With r2SCAN meta-GGA, we obtain for the Σ9 (111)/(-1-15)[1-10] asymmetric tilt grain boundary in rock-salt TiN (remark: not checked against measurements; a lower structure may exist) a grain-boundary energy, γGB of 2.459 J/m^2 and a V_exc/A of 0.52 Å.